Simulation summary

According to r2SCAN+rVV10, CoTeI (Pmmn) (+1.6% uniaxial strain along [100]) has an average volume per atom of 26 A^3/atom.